First-principles data

Al(CH3CH(CH2)CH3)3 adsorbed on Al-terminated RuAl(100) precovered with 14.9 Al per nm², 1.61 nm² cell by optB88-vdW//rev-vdW-DF2 (remark: the same calculation in rev-vdW-DF2 missed its lab check on clean surfaces; an adsorbed state may be short-lived; the layer is metastable) → energy of adsorption (negative = exothermic) -1.38 eV
Al0.67Sc0.33N (wurtzite), La content 12.5% of cation sites, fully relaxed, single Al26Sc16La6N48 SQS by r2SCAN+rVV10 (remark: not checked against measurements) → cell parameter a 3.372 Å, cell length c 5.137 Å
Cl on As's site in free-standing monolayer arsenene (buckled honeycomb) by r2SCAN+rVV10 (remark: depends on the cell's size; the same atoms are lower as another defect; such values missed their lab check) → (+1/0) charge transition level above the VBM -0.25 eV, (+1/0) charge transition level below the CBM 2.16 eV, (+1/0) transition level referenced to vacuum -5.91 eV
AlN (wurtzite), La content 33.3% of cation sites, (0001) film, in-plane biaxial strain +1%, a single quasi-random Al32La16N48 configuration by r2SCAN+rVV10 (remark: not checked against measurements) → longitudinal wave velocity along the c axis at constant electric displacement 7.10 km s⁻¹
bare CoSi2(111), ending in a Si-Co-Si trilayer, surface Si atom (bonded to 3 Co and Si, and to F of the adsorbate; level with the adsorbate-free surface's top heavy atom) beside reacted MoF6 (split into F4Mo (on Co and Si) and 2 × F (on Si)), coverage 0.91 per nm² by r2SCAN ΔSCF on r2SCAN+rVV10 geometries (remark: its lab check passed, but had no case like this; other products may be lower) → silicon 2p3/2 electron binding energy below the Fermi level after calibration against a single experimental peak 99.97 eV, Si 2p3/2 chemical shift referenced to the substrate's own Si 2p3/2 line 0.58 eV, Si 2p3/2 BE shift from the substrate line (initial-state part only) 0.52 eV, Si 2p3/2 final-state shift vs. the substrate line 0.06 eV
rhodium–antimony neutral-atom pair in isolation, lowest electronic state found, classical scattering, repulsive part of the potential, Rh projectile on a stationary Sb target, lab-frame energy by scalar-relativistic r2SCAN (remark: not checked against measurements) → cross-section for nuclear stopping at an energy of 185 eV 487 eV Å², cross-section for nuclear stopping at an energy of 554 eV 953 eV Å², cross-section for nuclear stopping at an energy of 1845 eV 1770 eV Å², cross-section for nuclear stopping at an energy of 5535 eV 2920 eV Å²
hydroxylated α-Al2O3(0001) with 15.3 bridging OH/nm², reaction O-H* + SiH(NMe2)3 → O-SiH(NMe2)2* + HNMe2 (first ligand exchange), lateral cell area of 1.37 nm² by RPBE//r2SCAN+rVV10 (remark: not checked against measurements; a more strongly bound state lies off this path) → E_ads before reaction (negative = bound) 0.37 eV
gas-phase dissociation GaMe2(CH2tBu) → GaMe2 + CH2tBu by ωB97M-V//ωB97X-D3(BJ) (remark: not checked against measurements) → bond dissociation energy at 0 K 3.13 eV
gaseous ZrH⁺, triplet, cation of: zirconium monohydride by PBE0-D3(BJ)//ωB97X-D3(BJ) (remark: the singlet is spin-contaminated, so the true gap is probably about twice this) → relative electronic energy of the singlet (triplet = 0) 0.24 eV
interstitial fluorine in an a-SiO2 stack contacted on both sides by TiN(001) electrodes, with an O excess of 1.7 nm⁻², at interface 1, 2.0 Å away from the last atomic plane of the electrode, 8.6×10¹³ cm⁻² by hybrid DFT (HSE06) (remark: one site in one model; only its sign was checked against measurements) → ΔΦ_e, positive for increasing effective work function 0.29 eV
Cu2Cd Laves phase (P63/mmc), (10-11) top surface, current along [-12-10], single crystal with fully diffuse surfaces by r2SCAN + a Boltzmann size-effect model (remark: not checked against measurements; its bulk resistivity comes from a calculation that missed its lab check) → ρ_film (5 nm, 295 K) 12.6 μΩ·cm, ρ_film (10 nm, 295 K) 9.79 μΩ·cm, ρ_film (20 nm, 295 K) 8.15 μΩ·cm
NaCl-type GaN with Sc substituting 12.5% of the cations, fully relaxed, single Ga42Sc6N48 SQS by HSE06 on r2SCAN+rVV10 geometries (remark: the same calculation in r2SCAN+rVV10 missed its lab check) → relative energy with respect to the wurtzite phase 730.7 meV per formula unit
the gas-phase reaction Sc(iPr-amd)3 + H2O → Sc(OH)(iPr-amd)2 + HiPr-amd, iPr-amd: N,N'-diisopropylacetamidinato by PBE0-D3(BJ) (remark: not checked against measurements) → enthalpy of reaction at 298 K 28.2 kJ/mol, ΔS_rxn at 298 K and 1 bar 94 J/(mol K)
F_O in amorphous In-Ga-Zn-O (In:Ga:Zn = 4:2:3), net charge +1, threefold-coordinated fluoride, F–Ga distance 1.93 Å, F–Zn distances 2.13 and 2.15 Å by DFT (r2SCAN) (remark: a learned potential made the glass) → harmonic frequency of the defect's highest localized mode with the host clamped 377 cm⁻¹, Bader effective charge of that F -0.79 e
gas-phase reaction AlH2(OEt) → AlH2 + OEt by PBE0-D3(BJ) (remark: not checked against measurements) → bond dissociation enthalpy, ΔH_298 452.6 kJ/mol, ΔS_rxn at 298 K and 1 bar 164 J/(mol K)
gas-phase reaction MoO2Br2 + cyclo[OSiH2OSiH2OSiH2OSiH2] → MoO2(OSiH2OSiH2OSiH2OSiH2Br)Br, second reactant: a molecular model of a siloxane ring of four Si; surface modeled: silica by r2SCAN-D4//ωB97X-D3(BJ) (remark: not checked against measurements) → ΔH‡(298 K) relative to separated reactants on the singlet surface 92.5 kJ/mol
Mo(110) with a terrace O coverage of 0.9 nm⁻², etch step *MoO + *O → MoO2(g) (the Mo is an adatom, and takes O from the terrace), A = 1.12 nm² per surface cell by r2SCAN+rVV10 (remark: not checked against measurements; a higher saddle may lie on the way; other bonds change too) → activation energy barrier 0.52 eV, E_TS − E_products(ads) 0.40 eV
HfF4 adsorbed on Ru(0001), with a quarter layer of O in hcp hollows (2×2), coverage 0.99 per nm², intact by r2SCAN+rVV10 (remark: not checked against measurements) → adsorption energy, defined as E(adsorbate/surface) − E(surface) − E(free adsorbate) -1.58 eV
orthorhombic Pca2₁ Hf0.5Zr0.5O2, zero external stress, one Hf16Zr16O64 SQS supercell, one domain, index 1 for the long axis and 3 for the polar axis, pointing along P relative to fluorite by hybrid DFT (HSE06) (remark: not checked against measurements) → elastic constant C11 370 GPa, elastic constant C22 415 GPa, elastic constant C33 407 GPa, elastic constant C23 133 GPa, elastic constant C13 105 GPa, elastic constant C12 141 GPa
gas-phase formation of TiHCl3 and AlH2(CH3) from Ti(CH3)Cl3 and AlH3 via ligand exchange by CCSD(T)//ωB97X-D3(BJ) (remark: not checked against measurements; a lower saddle may exist; its basis overbinds saddles with such heavy atoms, so the barrier is probably too low) → enthalpy of the singlet transition state for step 2 of 2 relative to the separated reactants at 298 K -44.8 kJ/mol
Si atom adsorbed on the Si-terminated C40-NbSi2(10-12) surface, lowest-energy termination, no surface reconstruction by RPBE (remark: the same calculation in r2SCAN missed its lab check on pure metals' adatoms; uses lower magnetic states in which it wasn't relaxed; this ideal face wouldn't be stable in equilibrium) → diffusion barrier E_m along [010] 0.59 eV, hopping barrier along [010] measured from the deepest metastable state on the hop path 0.43 eV, E_m⊥, migration barrier perpendicular to the [010] direction 0.76 eV, hopping barrier across [010] measured from the deepest metastable state on the hop path 0.66 eV
beryllium–argon neutral-atom pair in isolation, lowest-energy state found, with respect to the isolated atoms by scalar-relativistic CCSD(T) (remark: not checked against measurements) → pair interaction energy at an interatomic distance of 2.2 Å 0.881 eV, pair interaction energy at an interatomic distance of 2.4 Å 0.579 eV, pair interaction energy at an interatomic distance of 2.6 Å 0.364 eV, pair interaction energy at an interatomic distance of 2.8 Å 0.216 eV, pair interaction energy at an interatomic distance of 3 Å 0.120 eV, pair interaction energy at an interatomic distance of 3.25 Å 0.049 eV
low-density amorphous InGaZnO4 (5.53 g/cm³), Ga atom (bonded to 4 O at 1.83 Å), defect-free quenched configuration #8 by LAK on r2SCAN geometries (remark: such values missed their lab check; a learned potential made the glass) → ⁷¹Ga quadrupolar coupling constant C_Q -12.0 MHz
an adlayer of iPr-dad on Ni/Si-terminated NiSi(111), 1.54 nm² cell, iPr-dad: 1,4-diisopropyl-1,4-diazabutadiene by optB88-vdW//rev-vdW-DF2 (remark: not checked against measurements; the surface itself rearranges; a forced packing, past saturation) → mean adsorption energy (per adsorbate, negative for favorable adsorption) at a surface density of 3.2 nm⁻² -0.16 eV